When AgFe2Mo3O12 (space group P-1, No. 2) is calculated with r²SCAN+U with independent particles and r²SCAN+U's gap, the electronic permittivity by independent particles is 5.24, the absorption coefficient at 589 nm is 0.26 per μm and the limiting solar efficiency of a film 30 nm thick is 1.9 %.
When copper metavanadate (space group P-1, No. 2) is calculated with r²SCAN+U with independent particles and r²SCAN+U's gap, the electronic permittivity by independent particles is 6.03.
We ran r²SCAN+U with independent particles and r²SCAN+U's gap on Ga4V2O9 (space group P-3c1) and found that its electronic permittivity by independent particles is 4.52, its absorption coefficient at 589 nm is 0.14 per μm and its limiting solar efficiency of a film 30 nm thick is 0.57 %.
We ran r²SCAN+U with independent particles and r²SCAN+U's gap on TiV2O4 (space group Fd-3m, No. 227) and found that its electronic permittivity by independent particles is 7.11, its absorption coefficient at 589 nm is 20.22 per μm and its limiting solar efficiency of a film 50 nm thick is 21.9 %.